Simulation summary

InB3AsSb3 (P3m1) was studied in vdW-DF-C09, where its volume equals 20.9 Å³ per atom.